First-principles data

Formula  Space group  System  Method  Remark  Result
amorphous Si₃N₄ with surface densities of 4.3 NH₂ and 4.3 NH per nm²  -  reaction N-H* + Hf(OtBu)4 → N-Hf(OtBu)3* + tBuOH (Hf(OtBu)4 = tetrakis(tert-butoxo)hafnium) at a full inhibitor layer of butanal (bound by butanal → C4H8O*; 0.9 per nm²), lateral cell area 1.16 nm², under 10 Pa of gas  transition-state theory on ωB97M-V//r2SCAN+rVV10  not checked against measurements; an unconfirmed saddle; its edge-sharing tetrahedra may be unusually reactive; one patch of a glass that a learned potential made; the slab has a lower form; with estimated vibrations  log10(k_−1/s⁻¹) for the reverse step at 250 °C 7.2; log10 of the fraction of impinging molecules that react at 250 °C -1.3
CH₂ on Si(100)(2×1) with a single OH and a single H on each dimer, the OH groups aligned on one side of the row  -  adsorbed as the whole molecule, 0.85 per square nanometre  ωB97M-V//r2SCAN+rVV10  not checked against measurements; at best metastable, as a reacted form is lower in r2SCAN+rVV10; a bond of the surface opens  adsorption energy (negative if bound) -1.50 eV
amorphous InGaZnO4 (cooled at 3 K/ps)  -  O atom (bonded to 1 In and 2 Ga; 3.16 Å from the defect) at an O vacancy (charge +2; the missing O was bonded to 1 In, 1 Ga and 1 Zn; nearest metals Ga at 2.2 Å, In at 2.3 Å, Zn at 2.3 Å, Zn at 2.7 Å and Zn at 3.2 Å)  r²SCAN  not checked against measurements; a learned potential made the glass; without the cell's charged background, about 0.2 eV higher per unit of positive charge; with the core hole its sign may differ  ΔEB(O 1s, initial state) with respect to the pristine-film O average -0.09 eV; defect-induced initial-state shift in the O 1s binding energy of the same atom 0.14 eV
isolated Ru adatom on Ta(110) with 25% Al in the top layer  -  -  transition-state theory on RPBE with r2SCAN+rVV10's prefactor  not checked against measurements; the added element's arrangement is assumed  adatom hop rate per path along the easy diffusion direction at 25 °C 8.4e-06 s⁻¹; adatom hop rate per path along the easy diffusion direction at 100 °C 0.029 s⁻¹; adatom hop rate per path along the easy diffusion direction at 250 °C 310 s⁻¹; adatom hop rate per path along the easy diffusion direction at 400 °C 54000 s⁻¹
surface reaction SiHI_ads → SiH_ads + I_ads on C54-type TiSi₂(131) terminated by both Si and Ti atoms (axis convention a < b < c)  -  -  RPBE//rev-vdW-DF2  -  forward activation barrier from the adsorbed reactant 0.02 eV
aqueous oxidation of the Si-H bond of Si(OSiH3)3-H (a cluster model of silicon's native oxide) by peracetic acid with HF  -  3 more explicit waters, c(etchant) = 1 mol/L, etchant preassembled, oxidation in multiple steps  B3LYP-D4/C-PCM  this method missed its lab check  Gibbs free energy rise ΔG (25 °C, between the two barrier-defining points of ωB97M-V) 93.4 kJ mol⁻¹
exchange reaction TiCl₄(g) + BH₃(g) → TiHCl₃(g) + BH₂Cl(g)  -  -  collision-limit rate theory on CCSD(T)//ωB97X-D3(BJ)  not checked against measurements; no saddle was found, and the real rate may be far lower  upper limit to log₁₀ k at 100 °C (high-pressure limit, k in cm³ molecule⁻¹ s⁻¹) -18.4; upper limit to log₁₀ k at 200 °C (high-pressure limit, k in cm³ molecule⁻¹ s⁻¹) -16.1; upper limit to log₁₀ k at 300 °C (high-pressure limit, k in cm³ molecule⁻¹ s⁻¹) -14.6; upper limit to log₁₀ k at 400 °C (high-pressure limit, k in cm³ molecule⁻¹ s⁻¹) -13.5
O vacancy near the Al₂O₃/cation-terminated In₀.₅Ga₀.₅As(001) interface  -  0.0 Å into the amorphous Al2O3 from interface 2, the lower cation-terminated (001) face of In0.5Ga0.5As against Al2O3, at a site bonded to 1 Al + 1 Ga + 1 In  HSE06  one site in one model; one charge is only metastable; not converged with the cell's size; a lower structure may be missing; this method missed its lab check; includes rebonding  1D configuration coordinate offset ΔQ, charge states +2/0 11.7 amu^½ Å
atomic Cl adsorbed on α-cristobalite SiO2(101) with 4.9 NH2 per nm²  -  coverage of 0.61 × 10¹⁴ cm⁻²  r2SCAN+rVV10  the surface is metastable, as it has a lower form  surface deformation energy 0.27 eV; E_int between the deformed adsorbate and surface -1.22 eV; non-local dispersion part of the adsorption energy -0.11 eV; ZPE change on adsorption 0.02 eV; harmonic wavenumber of the highest-frequency adsorbate mode 170 1/cm
yttrium-doped wurtzite Al₀.₆₇Sc₀.₃₃N (8.33% of cation sites)  -  fully relaxed, single Al₂₈Sc₁₆Y₄N₄₈ SQS  r²SCAN  the same calculation in HSE06 missed its lab check  calculated bandgap energy (counting any defect levels) 3.52 eV
HfSiO4  I41/amd  N on O's site, charge +3, spin 1, about C1 symmetry, nucleus: O with 1 Si at 1.63 Å and 2 Hf at 2.14 to 2.26 Å, 2.5 Å from the atom with the most spin  HSE06  this charge is never the stable one; a lower, rearranged state exists  ¹⁷O Fermi contact term -9.04 MHz; ¹⁷O anisotropic HFCC A_aniso (A∥ = A_iso + 2A_aniso) -4.96 MHz; e²qQ/h for ¹⁷O -2.67 MHz; η 0.77; atomic spin population (Voronoi partitioning) 0.053 electrons; atomic s spin population ρs (PAW sphere) 0.002 electrons
Si4O5N2 on Si(001)  -  N atom (bonded to 3 Si at 1.70 to 1.73 Å; 6.1 Å from the defect's centre; 1.9 Å into the amorphous Si4O5N2 from the interface) at a Si vacancy (charge -1; spin moment 1 μB; 1.8 Å into the Si from the interface) in a stack  PBEsol ΔSCF on HSE06 geometries  atoms' shifts narrowly missed their lab check; one small model of the interface; the mean of any spin-split line  N 1s binding energy shift relative to the average inside the defect-free amorphous Si₄O₅N₂ -0.94 eV
conversion of surface-bound cyclo[C(CH₂)CHCHCHCH] to cyclo[C(CH)CHCHCHCH] by O adatoms, with OH* as co-product, on Rh(211)  -  -  harmonic transition-state theory on r2SCAN+rVV10//rev-vdW-DF2  the same calculation in rev-vdW-DF2 missed its lab check on barriers; the slab's lower magnetic state isn't used  log10 of the forward rate constant in site⁻¹ s⁻¹ at 200 °C and unit coverages 1.1; log10 of the forward rate constant in site⁻¹ s⁻¹ at 300 °C and unit coverages 3.1; log10 of the forward rate constant in site⁻¹ s⁻¹ at 400 °C and unit coverages 4.6; log10 of the backward rate constant in site⁻¹ s⁻¹ at 300 °C and unit coverages 3.6
gas-phase reaction Zn(C2H5)Br → ZnHBr + C2H4  -  -  transition-state theory on r2SCAN-D4//PBE0-D3(BJ) with Lindemann falloff  the same calculation in ωB97M-V missed its lab check on main-group rates  common logarithm of the gas-phase rate coefficient in s⁻¹ at 300 °C, N₂ pressure 100 Pa -5.6
aqueous cleavage of the Si-O bond of Si(OSiH3)2(SiH3)-OSiH3 (a cluster model of silicon's native oxide) by water  -  microsolvated by 3 additional waters, in pure water, associative channel  ωB97M-V/SMD//B3LYP-D4  this method missed its lab check  Gibbs free energy barrier at 25 °C (largest rise from the reactants or any preceding minimum) 96.6 kJ mol⁻¹; log10 of the pseudo-first-order Eyring rate constant per bond in s⁻¹ at 25 °C in pure water -4.1
A15 Mo₃Si  Pm-3n  -  r²SCAN  not checked against measurements  resistivity–mean free path product, constant-λ approximation 9.61 ×10⁻¹⁶ Ω m²
dissociative (e,2e) reaction of gas-phase SnF₂I leading to neutral SnFI and the F⁺ ion  -  -  B2GP-PLYP-D3(BJ)//ωB97X-D3(BJ)  not checked against measurements  thermochemical threshold Eth(0 K) 20.24 eV
an interstitial N2 molecule in amorphous In-Ga-Zn oxide (In:Ga:Zn = 4:1:1)  -  at a site beside a void where it rests at charge 0 as an N2 molecule, with N bonded to In at 2.41 Å, and N bonded to no metal, Fermi level at the conduction band minimum, against N2 gas  HSE06 (relaxed in HSE06)  a learned potential made the glass; not checked against measurements; without dispersion; one site in one model  defect formation energy, q = 0 1.06 eV
aqueous cleavage of the Si-O bond of Si(OSi(OH)3)2F-OSi(OH)3 (a cluster model of SiO2) by F⁻  -  microsolvated by 3 extra waters, 1 mol/L etchant, associative route  ωB97M-V/SMD//B3LYP-D4  this method missed its lab check  electronic energy of the reactant complex relative to the isolated reactants -99.5 kJ mol⁻¹; relative electronic energy of TS1 (Si–F bond forming, separated reactants = 0) -76.4 kJ mol⁻¹; electronic energy of the adduct intermediate relative to the separated reactants -73.5 kJ mol⁻¹; electronic energy change from the isolated reactants to transition state 2 (Si-O bond dissociation) -32.1 kJ mol⁻¹; product complex (PC) electronic energy relative to infinitely separated reactants -75.4 kJ mol⁻¹
ZrO₂:(Al,Ta) in the polar Pca2₁ phase, on 6.25% and 6.25% of cation sites respectively  -  fully relaxed, single Zr₂₈Al₂Ta₂O₆₄ SQS  PBEsol  not checked against measurements  Hill-averaged bulk modulus 192 GPa; VRH shear modulus 96 GPa
P21/c-phase ZrO₂ with 12.5% of cation sites Gd, 6.25% of cation sites Ge and 3.12% of O sites vacant to compensate charge  -  fully relaxed, single Zr₂₆Gd₄Ge₂O₆₂ SQS  HSE06 on r2SCAN+rVV10 geometries  not checked against measurements; the polar phase is strongly distorted; 4f levels left out  highest occupied energy level vs. that of the polar Pca2_1 polymorph, aligned on the anions -0.08 eV; ΔE_CBM vs polar Pca21 phase (anion alignment) -0.40 eV
brookite TiO₂ with 1 Ti replaced by Zr in a cell of 8 formula units  -  unstressed  LDA  the same calculation in r2SCAN+rVV10 missed its lab check; these methods wrongly put other TiO2 phases below rutile; the brookite cell's phonons weren't tested  total energy with respect to the rutile phase -41.3 meV per formula unit
Ba-doped polar orthorhombic Hf₀.₅Zr₀.₅O₂ (Pca2₁) with Ba on 3.12% of cation sites and charge-compensating vacancies on 1.56% of O sites  -  (001) thin film under 0% epitaxial strain, equal biaxial, one Zr₁₆Hf₁₅BaO₆₃ SQS supercell, single-domain, Cartesian 1 along the longest lattice vector of the polar cell, 3 along +P with fluorite as the zero of polarization  PBEsol  not checked against measurements  piezoelectric modulus d33,f of a laterally clamped film along the surface normal -4.08 pm/V
gaseous ZnMe(SH)  -  name: methyl(sulfanyl)zinc  ωB97M-V without VV10//ωB97X-D3(BJ)  not checked against measurements  mean static electronic polarizability ⟨α⟩ 9.22 Å3